Calculated properties

1. Ge(100)-(2×1):H with one H per dimer atom, reaction Ge-H* + MoF6 → Ge-MoF5* + HF, supercell area of 1.28 nm²: rev-vdW-DF2//r2SCAN+rVV10 (remark: not checked against measurements; the path was followed in a higher electronic state) reaction energy (from the separated reactants to the adsorbed products) -0.29 eV, desorption energy of the gaseous product 0.40 eV
2. a-HfO2 with a surface OH coverage of 6.7 per nm², trimethylindium adsorbed on a full inhibitor layer of (dimethylamino)trimethylsilane (bound by SiMe3(NMe2) + H* → SiC3H9* + C2H7N; 2.5 per nm²), supercell area of 1.19 nm²: transition-state theory on ωB97M-V//r2SCAN+rVV10 (remark: not checked against measurements; one patch of a glass that a learned potential made; with estimated vibrations) log10 of the rate constant of molecular desorption in s⁻¹ (150 °C) 10.6, log10 of the rate constant of molecular desorption in s⁻¹ (250 °C) 12.6
3. bare W(110), WCl5 adsorbed on a full inhibitor layer of aniline (bound by aniline → C6H6N* + ½ H2; 2.7 per nm²), less one molecule per cell,, 1.48 nm² cell: r2SCAN+rVV10 (remark: not checked against measurements) molecular adsorption energy (negative if bound) -5.02 eV
4. clean (111) surface of copper, reaction [C6H12BO2]* + HfCl4 → Cl* + [C6H12BO2]HfCl3* at a full inhibitor layer of pinacolborane (bound by HBpin → BC6H12O2* + ½ H2; 2.7 per nm²), supercell area of 1.48 nm²: r2SCAN+rVV10 (remark: not checked against measurements) reaction energy (from the separated reactants to the adsorbed products) -0.05 eV
5. amorphous Al2O3 with 7.2 OH per nm², WCl5 adsorbed on a full inhibitor layer of bis(dimethylamino)dimethylsilane (bound by SiMe2(NMe2)2 + H* → SiC4H12N* + C2H7N; 1.8 per nm²), 1.11 nm² cell: transition-state theory on rev-vdW-DF2//r2SCAN+rVV10 (remark: not checked against measurements; it binds more strongly between the inhibitors; one patch of a glass that a learned potential made; rates may be too high at low temperature; the slab has a lower form; with estimated vibrations) Arrhenius activation energy of molecular desorption (400 °C) 0.76 eV, log10 of the rate constant of molecular desorption in s⁻¹ (250 °C) 11.3, log10 of the rate constant of molecular desorption in s⁻¹ (400 °C) 13.0
6. dehydrated a-SiO2 (1.4 free OH nm⁻², strained and exposed Si), reaction Ru(EtCp)2 → RuC14H17* + H* (Ru(EtCp)2 = bis(ethylcyclopentadienyl)ruthenium) at a full inhibitor layer of aniline (bound by aniline → C6H6N* + H*; 1.4 per nm²), less one molecule per cell,, supercell area of 1.45 nm²: ωB97M-V//r2SCAN+rVV10 (remark: not checked against measurements; an unconfirmed saddle; one patch of a glass that a learned potential made; the slab has a lower form) transition-state energy (relative to the separated reactants) -0.30 eV
7. bare NiSi(010), in the setting Pnma, whose b is the shortest axis, reaction HfCp(NMe2)3 → Hf(NMe2)3* + C5H5* (with further changes of bonds; HfCp(NMe2)3 = (cyclopentadienyl)tris(dimethylamido)hafnium), 1.13 nm² cell: r2SCAN+rVV10 (remark: not checked against measurements; other bonds change too; the slab has a lower form) reaction energy (from the separated reactants to the adsorbed products) -2.38 eV
8. clean (0001) surface of ruthenium, reaction Al(iBu)3 → Al(iBu)2* + iBu* (Al(iBu)3 = triisobutylaluminium) at a full inhibitor layer of aniline (bound by aniline → C6H6N* + ½ H2; 1.9 per nm²), less one molecule per cell,, supercell area of 1.57 nm²: rev-vdW-DF2//r2SCAN+rVV10 (remark: not checked against measurements) reaction energy (from the separated reactants to the adsorbed products) -2.41 eV
9. non-crystalline TiO2 (OH coverage 4.1 nm⁻²) carrying the adduct of O-H* + Ru(cymene)(chd) → O-Ru(cymene)(chd·H)*, reaction Ru(cymene)(chd·H)* + H2 → RuH(cymene)(chd·H)* + H* (with that H on an atom that held the fragment, and then RuC16H24 leaves to the gas), supercell area of 1.46 nm²: HSE06-D3(BJ)//r2SCAN+rVV10 (remark: not checked against measurements; a lower path may exist; one patch of a glass that a learned potential made) activation barrier (from the adsorbed state) 1.12 eV, transition-state energy (relative to the separated reactants) 1.01 eV
10. TiN(111) with a full layer of O in the places of the next N, and H on one O in three, carrying the product of O-H* + MoOCl4 → O-MoOCl3* + HCl, reaction MoOCl3* + H2 → MoHCl3(OH)*, supercell area of 0.93 nm²: rev-vdW-DF2//r2SCAN+rVV10 (remark: not checked against measurements; other bonds change too; the precursor's own reaction is doubtful) activation barrier (from the adsorbed state) 1.54 eV, transition-state energy (relative to the separated reactants) 1.45 eV, reaction energy (from the separated reactants to the adsorbed products, with the surface annealed) 0.29 eV
11. hydroxylated monoclinic ZrO2(-111), with 4.5 bridging OH per nm², reaction O-H* + Ru(C6H6)(chd) → O-Ru(chd)(C6H6·H)* (Ru(C6H6)(chd) = (benzene)(1,3-cyclohexadiene)ruthenium), 1.33 nm² cell, gas at 10 Pa: transition-state theory on r2SCAN+rVV10 (remark: this method missed its lab check on sticking probabilities; a higher saddle may lie on the way; a lower path may exist; the product can fall back, so it assumes a further step that takes 1 s; with estimated vibrations) log10 of the net rate per site in s⁻¹, ignoring competing reactions (150 °C) -18.2, log10 of the net rate per site in s⁻¹, ignoring competing reactions (250 °C) -17.4, log10 of the net rate per site in s⁻¹, ignoring competing reactions (350 °C) -17.1, log10 of the net rate per site in s⁻¹, ignoring competing reactions (450 °C) -16.8
12. clean (111) surface of platinum, reaction Hf(NMe2)4 → Hf(NMe2)3* + NMe2* (Hf(NMe2)4 = tetrakis(dimethylamido)hafnium) at a full inhibitor layer of acetic acid (bound by AcOH → C2H3O2* + ½ H2; 7.2 per nm²), 1.67 nm² periodic slab, gas held at 10 Pa: transition-state theory on r2SCAN+rVV10 (remark: not checked against measurements; a surface atom is drawn up, over an unknown barrier; from a constrained structure, not a true saddle; the inhibitors move aside, over an unknown barrier; with estimated vibrations) log10 of the prefactor of the reaction from the adsorbed state in s⁻¹ (250 °C) 7.9, log10 of the rate constant of the reaction from the adsorbed state in s⁻¹ (250 °C) -17.5
13. 2×1 reconstruction of Ge(100) saturated with one H per dimer atom, compared against amorphous SiO2 carrying 4.1 OH per nm², initial uptake of PCl3 with no inhibitor, precursor supplied at 10 Pa: transition-state theory on optB88-vdW//r2SCAN+rVV10 (no better than guessing on published processes) (remark: r2SCAN+rVV10 missed its lab check on sticking probabilities; first steps on ideal surfaces, not a film's selectivity; one patch of a glass that a learned potential made; the limits are for a further step that takes 1 s or no time; the slab has a lower form; this approach missed its lab check on selectivity; uptake on H-terminated Ge is rough) lower limit of log10 of the uptake rate on H-terminated Ge over that on SiO2 (400 °C) -4.6, lower limit of log10 of the uptake rate on H-terminated Ge over that on SiO2 (500 °C) -5.7, lower limit of log10 of the uptake rate on H-terminated Ge over that on SiO2 (600 °C) -6.5
14. model native oxide of W: a-WO3, 4.1 OH nm⁻², MoO2Cl2 adsorbed on a full inhibitor layer of 3-hexyne (bound by hexyne + H* → C6H11*; 2.7 per nm²), 1.46 nm² periodic slab, gas held at 10 Pa: transition-state theory on r2SCAN+rVV10 (remark: not checked against measurements; one patch of a glass that a learned potential made; with estimated vibrations) log10 of the equilibrium fractional coverage by the intact molecule, ignoring reactions (400 °C) -9.6
15. amorphous MoO3 with an OH density of 4.1 nm⁻², as a model of native Mo oxide, reaction C4H10O3P* + H2 → BuPO3H2 + H* at a full inhibitor layer of butylphosphonic acid (bound by BuPO3H2 + OH* → PC4H10O3* + H2O; 3.4 per nm²), 1.46 nm² periodic slab, gas held at 10 Pa: transition-state theory on r2SCAN+rVV10 (remark: this method missed its lab check on layers' densities and losses; an upper limit; from a constrained structure, not a true saddle; one patch of a glass that a learned potential made; the reference surface relaxed to a lower form; with estimated vibrations) log10 of the net rate per site in s⁻¹, ignoring competing reactions (150 °C) -14.6, log10 of the net rate per site in s⁻¹, ignoring competing reactions (250 °C) -10.0, log10 of the net rate per site in s⁻¹, ignoring competing reactions (350 °C) -7.5, log10 of the net rate per site in s⁻¹, ignoring competing reactions (450 °C) -5.8
16. clean (0001) surface of cobalt, reaction [C4H7O]* + MoCl5 → Cl* + [C4H7O]MoCl4* at a full inhibitor layer of butanal (bound by butanal → C4H7O* + ½ H2; 6.1 per nm²), 1.47 nm² periodic slab, gas held at 10 Pa: transition-state theory on optB88-vdW//r2SCAN+rVV10 (remark: not checked against measurements; a structure isn't fully relaxed; an upper limit; from a constrained structure, not a true saddle; the adsorbed precursor is ionized, so this holds only at about one per cell; the final products' energy is unknown; the top may be a constrained point on the way into the layer; the true top may be higher; with estimated vibrations) log10 of the net rate per site in s⁻¹, ignoring competing reactions (250 °C) -27.4, log10 of the net rate per site in s⁻¹, ignoring competing reactions (400 °C) -21.5, log10 of the net rate per site in s⁻¹, ignoring competing reactions (550 °C) -17.7